Computed values

Co₄Fe₃Ge (space group #123) by OFR2 => E_form -0.1 eV per atom
Nb₂Te (space group #129) by r2SCAN => cell volume per atom 22 A^3/atom
Pd₂Y₃ (space group #148), (21-31) surface by LDA => E_surf 1.2 J/m2
Ba₄Br₄Si (space group #12) by a calculation of effective masses (r2SCAN on HSE06's structure, without spin-orbit coupling) => electron density-of-states effective mass 0.86 mₑ, hole DOS mass 4.06 mₑ, avg. m_h* 1.78 mₑ, minimum interband spacing to the next-higher band over near-edge electron states 0.59 eV, smallest principal value of the conduction-band effective mass tensor 0.37 mₑ, heaviest principal electron mass 3.85 mₑ
Au₂CdGeS₄ (space group #33) by G₀W₀@r2SCAN => n-type Fermi surface complexity factor N_v*K* from G0W0 1.2, G₀W₀ conduction-band effective mass in the light-mass direction 0.58 mₑ, m_e* (G0W0, heaviest direction) 0.83 mₑ, assured electron complexity factor (G0W0) 0.9, assured DOS mass m_d* for electrons from G₀W₀ 0.53 mₑ
Ca₃Ge₂P₄ (space group #14) by r2SCAN+rVV10 => magnetic moment per atom 0.0 Bohr magnetons per atom
BaInPd₂ (space group #59) by PBEsol => ρ(300 K) for 8 nm × 8 nm wire 20.6 μΩ-cm
CaIn₃Ni (space group #62), (103) surface, no spin by r2SCAN => E_surf 0.9 J/m2
Ag₂S₃ (space group #43) by HSE06 => static dielectric constant κ 7
AgAl₂CuS₄ (space group #121) by HSE06 => theoretical minimum vertical gap between the valence and conduction bands 2.58 eV
S₃Sc₄ (space group #65) by r2SCAN => G 54 GPa, elastic modulus 136 GPa
O₄V₂Zn (space group #227) by r2SCAN (remark: the magnetic order is undecided) => magnetic moment per atom 0.0 Bohr magnetons per atom
AlCo₃Mn₂ (space group #65), temperature: 600 by Boltzmann equation in PET-OMat, on a structure that the potential relaxed and DFT didn't (remark: without scattering by electrons or spins; metallic, and in good metals electrons carry most of the heat; the lattice part leaves out scattering by electrons, so may be too high) => isotropic average of the lattice thermal conductivity κ_l at 600 K from MLP-based BTE calculations 10.77 W/m-K, largest principal value of the lattice thermal conductivity tensor at 600 K (machine learning interatomic potential, phonon BTE) 12.60 W/m-K, lowest principal lattice thermal conductivity (LTC) at 600 K from a phonon BTE calculation with a machine learning potential (MLP) 8.14 W/m-K, κ_L anisotropy (max/min) at 600 K from the phonon BTE with an ML potential 1.55, mean phonon thermal conductivity κ_ph at 600 K for isotopically pure material (Boltzmann transport, machine-learned force field) 10.77 W/m-K, lattice thermal conductivity along the a axis at 600 K from the Boltzmann transport equation with a machine learning interatomic potential 11.57 W/m-K
Ga₂PSb (space group #115) by HSEsol => cell volume per atom 24 A^3/atom
CuMnNiO₄ (space group #74) by r2SCAN+U => theoretical Kane energy at the minimum direct band gap 0.14 eV, theoretical energy of the absorption threshold above the fundamental gap 0.11 eV, Δn at 589 nm 0.444, refractive index at 589 nm 2.82
NaAgGa2O4 (space group P-3m1) by r2SCANh => static dielectric constant κ 10
Sc4SiTe3 (space group P2/c) by r2SCAN+rVV10 => magnetic moment per atom 0.0 Bohr magnetons per atom
AlGa₃La₃ (space group #12) by r2SCAN+rVV10 => mean interband contribution to Im ε between 800 and 2500 nm 33.7, mean absorption cross section per unit volume of a small sphere in water at wavelengths from 700 to 1350 nm 4.9 μm² per μm³, mean absorption cross section per unit volume of a small sphere in water at wavelengths from 400 to 700 nm 14.4 μm² per μm³
Mg3HgSe4 (space group P-43m) by r2SCAN+rVV10 => G 16 GPa, elastic modulus 43 GPa
In₂Mg₃Se₆ (space group #166) by HSE06 => theoretical E_g 1.6 eV
AlF₆LiRb₂ (space group #225) by DD-RSH-CAM with spin-orbit coupling => theoretical difference between the lowest direct and fundamental band gaps (E_dir − E_g) in DD-RSH-CAM 0.00 eV
AlCo₃Fe₂ (space group #65) by r2SCAN => cell volume per atom 11 A^3/atom
antimony telluroiodide (SbTeI) (space group #12) by G0W0 with spin-orbit coupling => theoretical E_g 1.3 eV; vs experimental value: SbTeI (phase not stated): optical gap 1.28 eV (in the basal plane, E perpendicular to c)
N₂O₁₁Sr₂Ti₆ (space group #12) by r2SCANh => cell volume per atom 12 A^3/atom
Ag₃KTe₂ (space group #12) by r2SCAN+rVV10 with the gap of HSE06, with independent particles => film extinction coefficient at 193 nm 1.84, index of refraction of the film at 193 nm 1.46
F₇PbTa (space group #11) by PBE0 => static dielectric constant κ 27
chalcopyrite As₂BeSn by HSE06 => p-type Fermi surface complexity factor calculated with the HSE06 hybrid functional 0.8, smallest eigenvalue of the HSE06 hole effective mass tensor 0.30 mₑ, HSE06 hole effective mass along the heaviest direction 0.40 mₑ, smallest HSE06-calculated vertical energy distance from the hole band to the next band near the VB edge 0.08 eV, assured HSE06 complexity factor for holes 0.8, assured valence-band density of states effective mass at the HSE06 level 0.29 mₑ
La7Rh5 (space group C2/m) by r2SCAN => cell volume per atom 28 A^3/atom
In₂S₃TeZn (space group #10) by HSE06 => theoretical minimum vertical gap between the valence and conduction bands 1.65 eV
AlCa₃Sb₃ (space group #62) by HSE06 => theoretical E_g 0.8 eV; vs experimental value: band gap 0.65 eV
In₂S₄Te (space group #87) by r2SCAN => high-frequency dielectric constant ε_∞ (r2SCAN) 6.95
BCTSe (BaCu₂SnSe₄) (space group #40) by r2SCAN+rVV10 => r2SCAN-BTE κ_l ∥ a at room temperature 1.34 W/m-K, r2SCAN lattice thermal conductivity κ_L in the b direction at room temperature from the phonon Boltzmann equation 1.08 W/m-K, c-axis lattice thermal conductivity at room temperature from the Boltzmann transport equation with r2SCAN 1.54 W/m-K, MFP below which phonons contribute 50% of κ_lat at room temperature (r²SCAN, BTE) 38.9 nm, average LTC at room temperature excluding isotope scattering, from r2SCAN Boltzmann transport calculations 1.33 W/m-K, proportion of heat-carrying phonon scattering due to four-phonon interactions in an r2SCAN BTE calculation at room temperature 8.0 %